First-principles data

PBEsol on HSE06 geometries predicts that a P–N defect pair (P_Si–N_O) in α-quartz O2Si (P3221) (charge -1, spin 1/2, about C1 symmetry, nucleus: Si with 4 O at 1.60 to 1.63 Å, 2.98 Å from the atom with the most spin) (remark: this charge is never the stable one; the isotropic part lacks core polarization) has an A_iso(²⁹Si) of 10.1 MHz and a ²⁹Si dipolar hyperfine coupling T (A∥ = a_iso + 2T) of 0.61 MHz.
r2SCAN on HSE06 geometries predicts that S at the N position in beta-N4Si3 (charge -2, spin 1/2, on the N site with 3 Si at a mean 1.74 Å, about C1 symmetry, nucleus: Si with 4 N at 1.71 to 1.75 Å, 3.04 Å from the atom with the most spin) (remark: this charge is never the stable one; the isotropic part lacks core polarization) has an A_iso(²⁹Si) of -65.8 MHz and a ²⁹Si dipolar hyperfine coupling T (A∥ = a_iso + 2T) of -3.35 MHz.